Computed values

compound; symmetry; system; functional; remark; result
4H-SiC; -; Zn replacing C, 4H, C(h) site, charge state +1, 3 unpaired electrons, free-carrier scattering neglected, directionally averaged; r²SCAN + T-matrix and Boltzmann transport; "this method missed its lab check on dopants that give free carriers; the defect's scattering is probably a little low; leaves out scattering by the defect's spin or reorientation"; "defect density required to reduce the lattice thermal conductivity by 10% at room temperature 1.6e+18 cm⁻³; defect density required to reduce the lattice thermal conductivity by 50% at room temperature 5.1e+19 cm⁻³"
monoclinic (P21/c) HfO2; -; clamped to the polar phase's (011) plane at 0% biaxial strain, in its own lowest orientation; HSE06 on r²SCAN+rVV10 geometries; not checked against measurements; relative energy with respect to the ferroelectric Pca2_1 film 22.1 meV per formula unit
a-In-Zn-O (cation ratio In:Zn = 1:2); -; "hydroxyl's O at interstitial H (charge -1; with two electrons trapped on metals)"; HSE06 ΔSCF on r²SCAN geometries; "a learned potential made the glass; most sites may ionize in a larger cell; some sites include a lasting rearrangement of the glass; most sites are probably less stable than at charge +1"; 1-standard-deviation spread of the O 1s XPS chemical shift over 8 sites 0.59 eV
bare Si(001) slab with the (2×1) reconstruction; -; "band of the Ge-Si stretch of SiH2 bonded to Ge and Si (mixed with the rock of SiH2 bonded to Ge and Si; rock of SiH3 bonded to Si; 2 modes per cell) at the reacting site after the step Si2H6(g) → Si2H5* + H* (at neighbouring atoms of two dimers in one row (bare Si and bare Ge)), simulation cell of 2.4 nm²"; r²SCAN+rVV10; the product may have lower forms; "mean bond length ⟨r⟩ of the stretching bonds 2.375 Å; bond-parallel Cartesian force constant k∥ between the two bonded atoms 8.3 eV/Å²; contribution of the assigned motion to the band 36 %"
aluminum antimonide (AlSb); F-43m; interstitial helium at an intrinsic stacking fault on the (111) plane, net charge 0 e; r²SCAN (VASP); -; "Bader charge of He at the lowest-energy site in the fault -0.1 e; closest helium–aluminum contact at the energetically preferred site inside the fault 2.814 Å; net atomic charge of He from Bader analysis, far from the fault -0.1 e; shortest He–Al bond length far from the fault 2.715 Å; defect relaxation volume away from the fault, in the bulk-like region 3.5 Å3"
gaseous Ni(PF3)3; -; name: tris(trifluorophosphine)nickel; binary-encounter-Bethe (BEB) theory on Hartree-Fock orbitals with an ωB97M-V threshold; "not checked against measurements; its ionization threshold is unsure; Hartree-Fock's electronic state may differ from DFT's"; "total ionization cross section at an incident electron energy of 70 eV 16.1 Å²; total ionization cross section at an incident electron energy of 100 eV 17.6 Å²; total ionization cross section at an incident electron energy of 200 eV 16.7 Å²; total ionization cross section at an incident electron energy of 500 eV 11.5 Å²; total ionization cross section at an incident electron energy of 1000 eV 7.42 Å²"
gas-phase dissociative ionization e⁻ + InH3(OMe2) → InH3⁺ (as loosely held pieces) + Me2O + 2 e⁻; -; -; PBE0-D3(BJ)//ωB97X-D3(BJ); not checked against measurements; thermodynamic energy threshold E_thr at 0 K 9.99 eV
bare (110) face of molybdenum; -; "reaction MoCp2H2 → MoH(C5H5)2* + H* (MoCp2H2 = bis(cyclopentadienyl)dihydridomolybdenum) at a full inhibitor layer of butanethiol (bound by BuSH → C4H9S* + ½ H2; 5.9 per nm²), less one molecule per cell,, supercell area of 1.54 nm²"; rev-vdW-DF2//r²SCAN+rVV10; "not checked against measurements; from a constrained structure, not a true saddle; the inhibitors move aside, over an unknown barrier; the top may be a constrained point on the way into the layer"; "ΔE‡ relative to the separated reactants 0.94 eV; shift of the transition-state energy by the inhibitor, inhibited less uninhibited surface, each at its best site 3.85 eV"
ZnO with the sodium chloride structure; -; stress-free, space group Fm-3m, pseudocubic axes a ≤ b ≤ c; LDA; the same calculation in PBEsol on the r2SCAN+rVV10 structure missed its lab check; "ε∞ along a 5.20; high-frequency relative permittivity ε∞ in the b direction 5.20; high-frequency dielectric constant along c 5.20"
beta-Si3N4; P63/m; Sn replacing Si, direction-averaged, at a neutral defect density of 1e20 cm^-3; HSE06 (partly with r²SCAN force constants) + T-matrix and Boltzmann transport; "the same calculation in r2SCAN missed its lab check; may not be converged in the phonon mesh; this method makes the pure crystal's conductivity far too high"; "LTC at room temperature with the defect modelled solely by its mass difference ΔM 85.8 W/(m K); κ_lat at room temperature with the defect modeled as a pure force-constant perturbation 123 W/(m K)"
N_O in amorphous In-Zn oxide (In:Zn = 5:1); -; first shell of the O site before the defect is introduced: Zn at 1.90 Å, In at 2.09 and 2.22 Å; r2SCAN; "a learned potential made the glass; not checked against measurements, and a related check on crystals missed; a single hole may be bound too weakly; one site in one model; in a larger cell the conduction band may take its electrons"; effective correlation energy U 0.38 eV
single gas-phase pair of neutral Sc atoms; -; lowest electronic state found, relative to the separated-atom limit; scalar-relativistic LDA; not checked against measurements; "interaction potential at an internuclear distance of 1.1 Å 47.70 eV; interaction potential at an internuclear distance of 1.2 Å 30.43 eV; interaction potential at an internuclear distance of 1.3 Å 18.90 eV; interaction potential at an internuclear distance of 1.4 Å 11.07 eV; interaction potential at an internuclear distance of 1.5 Å 5.879 eV; interaction potential at an internuclear distance of 1.6 Å 2.524 eV"
gaseous VCl3(OEt); -; name: trichloro(ethoxo)vanadium; ωB97X-D3(BJ); -; "highest Cl Hirshfeld spin population 0.04; Hirshfeld spin population on the ethoxy ligand -0.01"
gaseous GaH3(SMe2); -; name: (dimethyl sulfide)trihydridogallium; r²SCAN-D4//ωB97X-D3(BJ); "not checked against measurements; the ion is at best metastable; a dipole-bound anion wouldn't show in this basis"; EA (adiabatic, anion made up of loosely associated fragments) -0.10 eV
gas-phase abstraction from SiHCl3 by atomic chlorine to form SiCl3 and HCl; -; -; CCSD(T)//ωB97X-D3(BJ); -; enthalpy change of the reaction at 298 K -38.8 kJ/mol
the gas-phase dissociative electron attachment e⁻ + ZnMe(OMe) → ZnMe⁻ + OCH3; -; -; ωB97M-V//ωB97X-D3(BJ); not checked against measurements; thermodynamic energy threshold E_thr at 0 K 2.86 eV